low-density a-InGaZnO$_{4}$ (5.24 g/cm³) with interstitial F, mean over 3 sites with 1 In + 1 Zn around the defect's anion by HSE06 (remark: a learned potential made the glass; not checked against measurements; a lower hop is often missed; one hop doesn't show how mobile it is) -> lowest F hopping barrier, q = -1 1.21 eV